Within r2SCAN meta-GGA, MnCo2Zn (space group Imm2) is found to have a width of the hyperbolic region of 0.00 eV and an interband ε2 averaged over 800–2500 nm of 21.